Calculated properties

We ran r²SCAN+rVV10 on a bilayer of α-In2Se3-type Al2Te3 (fourfold side down) on α-In2Se3-type Al2Te3 (fourfold side up) in AcBbA CbBaC stacking (sites lettered from the bottom, anions in capitals) (remark: not checked against measurements) and found that its energy relative to AcBbA BaAcB stacking is -1.85 meV per unit cell, its vertical separation between the closest atomic planes of neighboring layers is 3.592 Å, its rigid-layer shear mode frequency is 11.2 cm-1 and its rigid-layer LBM frequency is 19.3 cm-1.

When a bilayer of α-In2Se3-type In2Te3 (fourfold side down) on α-In2Se3-type In2Te3 (fourfold side up) in AcBbA CbBaC stacking (sites lettered from the bottom, anions in capitals) is calculated with optB86b-vdW (remark: not checked against measurements; a layer's own planes begin to slip between the stable stackings; sensitive to the choice of valence shells), the energy relative to AcBbA BaAcB stacking is -14.91 meV per unit cell.